With HSEsol, we obtain for the magnesium zinc arsenide MgZn2As2 (P-3m1) a calculated least direct gap of 1.51 eV, a calculated band gap with spin-orbit coupling of 0.59 eV, a density of 5.41 g/cm³ and an energy above competing phases of -33 meV/atom.
With r2SCANh, we obtain for Te2Se (P2/c) a calculated least direct gap of 1.56 eV, a density of 5.07 g/cm³ and an energy above competing phases of 31 meV/atom.
With r2SCAN+U, we obtain for the lutetium bismuth titanium oxide Lu3BiTi4O14 (R-3m) a calculated least direct gap of 3.39 eV.
Calculations on MgSb2Te4 (R-3m) with hybrid DFT (HSE06) yield a calculated least direct gap of 0.56 eV.
With DFT (r2SCAN), we obtain for Cs2Ga2TaO9As (P21/m) a calculated least direct gap of 3.75 eV.
With hybrid DFT (HSE06), we obtain for ordered Mg0.4Cd0.6Se (I-4m2) a calculated least direct gap of 2.25 eV.
Calculations on CuSiB6 (Cmce) with hybrid DFT (HSE06) yield a calculated least direct gap of 1.97 eV.
Calculations on Ga2SeS2 (R3m) with HSE06+D3 yield a calculated least direct gap of 1.99 eV, a density of 4.58 g/cm³ and an energy above competing phases of 58 meV/atom.